Computed values

At the rev-vdW-DF2 level, a 7-layer stack of BN in Ab Bc Ca Ab Bc Ca Ab stacking (sites lettered from the bottom, anions in capitals) (remark: not checked against measurements) shows an interplanar spacing across the van der Waals gap between layers 1 and 2 from the bottom of 3.272 Å, an interplanar spacing across the van der Waals gap between layers 2 and 3 from the bottom of 3.261 Å, an interplanar spacing across the van der Waals gap between layers 3 and 4 from the bottom of 3.260 Å, an interplanar spacing across the van der Waals gap between layers 4 and 5 from the bottom of 3.260 Å, an interplanar spacing across the van der Waals gap between layers 5 and 6 from the bottom of 3.261 Å and an interplanar spacing across the van der Waals gap between layers 6 and 7 from the bottom of 3.272 Å.
At the optB86b-vdW level, a 5-monolayer WSe2 film with AbA BaB AbA BaB AbA stacking order (sites lettered from the bottom, anions in capitals) (remark: not checked against measurements) shows an interplanar spacing across the van der Waals gap between layers 1 and 2 from the bottom of 3.189 Å, an interplanar spacing across the van der Waals gap between layers 2 and 3 from the bottom of 3.190 Å, an interplanar spacing across the van der Waals gap between layers 3 and 4 from the bottom of 3.190 Å and an interplanar spacing across the van der Waals gap between layers 4 and 5 from the bottom of 3.189 Å.
According to r2SCAN+rVV10, a 5-layer stack of MoS2 in AbA CaC BcB CbC BaB stacking (sites lettered from the bottom, anions in capitals) has an interplanar spacing across the van der Waals gap between layers 1 and 2 from the bottom of 3.100 Å, an interplanar spacing across the van der Waals gap between layers 2 and 3 from the bottom of 3.092 Å, an interplanar spacing across the van der Waals gap between layers 3 and 4 from the bottom of 3.113 Å and an interplanar spacing across the van der Waals gap between layers 4 and 5 from the bottom of 3.101 Å.
According to r2SCAN+rVV10, a 5-layer stack of WS2 in AbA BcB CaC AcA BaB stacking (sites lettered from the bottom, anions in capitals) has an interplanar spacing across the van der Waals gap between layers 1 and 2 from the bottom of 3.127 Å, an interplanar spacing across the van der Waals gap between layers 2 and 3 from the bottom of 3.118 Å, an interplanar spacing across the van der Waals gap between layers 3 and 4 from the bottom of 3.126 Å and an interplanar spacing across the van der Waals gap between layers 4 and 5 from the bottom of 3.127 Å.